{"formula": "celestine (SrSO4)", "sg": "Pnma", "case": "C on O's site, site 4c at 0.41 0.25 0.91", "xc": "r2SCAN with HSE06 band edges", "zero phonon line (electron capture at charge -1) [eV]": 3.06, "relaxation energy (electron capture at charge -1) [eV]": 1.33, "mean phonon energy (electron capture at charge -1) [meV]": 75, "lower bound on the Huang Rhys factor (electron capture at charge -1)": 17.8, "classical barrier to nonradiative capture (electron capture at charge -1) [eV]": 0.56, "emission peak if radiative (electron capture at charge -1) [eV]": 1.73}
{"formula": "triclinic Zn2InF8", "sg": "No. 2", "xc": "r2SCAN+rVV10", "net magnetic moment [μB/atom]": 0.09}
{"formula": "monoclinic ordered BeGeAs1.5P0.5", "sg": "No. 5", "case": "P on the As site, site 4c at 0.25 0.24 0.22, in the growth that favours it most", "xc": "r2SCAN with HSE06 band edges", "formation energy with Fermi level in mid gap [eV]": 0.04}
{"formula": "wurtzite AlN", "sg": "No. 186", "case": "defect pair of S substituting for N and B substituting for Al", "xc": "HSE06", "binding energy (positive if they attract) (B_Al(0) + S_N(+1) → B_Al–S_N(+1)) [eV]": 1.10, "binding energy (positive if they attract) (B_Al(0) + S_N(0) + e⁻ → B_Al–S_N(-1)) [eV]": 1.74}
{"formula": "tetragonal ordered Mg0.25Cd0.25Zn0.5Se", "sg": "No. 121", "case": "(001) surface plane, outermost layer half a plane of Zn, subsurface 2 Se, from the bulk band edges", "xc": "HSE06", "electron affinity [eV]": 3.79}
{"formula": "cubic Bi12SiO20", "sg": "No. 197", "case": "Sn substituting for Bi", "xc": "r2SCAN with HSE06 band edges", "transition level above valence band (+1/-1) [eV]": 1.97, "transition level below conduction band (+1/-1) [eV]": 1.64}
{"formula": "orthorhombic La2Fe2S5", "sg": "No. 36", "case": "(010) surface plane, outermost layer FeS2, subsurface S", "xc": "r2SCAN", "tensile surface stress averaged over directions [N/m]": 2.1}
{"formula": "hexagonal InS", "sg": "No. 194", "xc": "r2SCAN+rVV10", "computed layer band gap [eV]": 2.31, "computed layer least direct gap [eV]": 2.39}
{"formula": "monoclinic Sc8RhPd2", "sg": "No. 12", "case": "(001) surface plane, outermost layer Sc, subsurface Sc and Rh", "xc": "r2SCAN", "work function [eV]": 2.82}
{"formula": "inverse spinel MgGa2O4", "sg": "No. 74", "case": "Ce substituting for Mg, in the growth that favours it most", "xc": "r2SCAN with HSE06 band edges", "remark": "further charges may be stable", "formation energy with Fermi level in mid gap [eV]": 1.25}
{"formula": "tetragonal ordered Mg0.5Cd0.5Se", "sg": "No. 115", "case": "native Cd interstitial", "xc": "r2SCAN+rVV10 with HSE06 band edges", "remark": "further charges may be stable", "transition level above valence band (+2/+1) [eV]": 2.12, "transition level below conduction band (+2/+1) [eV]": 0.37, "transition level above valence band (+1/0) [eV]": 2.31, "transition level below conduction band (+1/0) [eV]": 0.19}
{"formula": "monoclinic ZnInGeAs3", "sg": "No. 8", "case": "In on the Zn site", "xc": "r2SCAN+rVV10 with HSE06 band edges", "remark": "further charges may be stable", "transition level above valence band (+1/0) [eV]": 0.30, "transition level below conduction band (+1/0) [eV]": 0.00}